DFT results

NiZnAl4 [I41/amd], (110) facet, 6.1 Å thin film | DFT (PBEsol) | γ_surf: 1.42 J/m2
Sc3Ru2Ir [P4/mmm], (110) facet, 4.5 Å thin film | r2SCAN meta-GGA | γ_surf: 1.96 J/m2
LaCoC2 [Cc], (010) facet, 10.8 Å thin film | r2SCAN meta-GGA | γ_surf: 1.34 J/m2
Ni2AgAl3 [P3m1], (11-20) facet, 4.2 Å thin film | DFT-LDA (remark: doubtful: it includes the strain energy of another functional's geometry) | γ_surf: 1.73 J/m2
BaCaAg2Zn2 [P-3m1], (11-20) facet, 7.0 Å thin film | r2SCAN+SOC | γ_surf: 0.75 J/m2
HfPd4Zn5 [P4/mmm], (110) surface, 4.4 Å film | HISS (remark: doubtful: it includes the strain energy of another functional's geometry) | γ_surf: 1.38 J/m2
SnGe4SSe4 [R3m], (11-20) facet, 3.9 Å thin film | DFT (PBEsol) | γ_surf: 0.25 J/m2
Sr2Sc2O5 [C2/m], (010) facet, 8.2 Å thin film | HSE06 hybrid DFT | γ_surf: 1.00 J/m2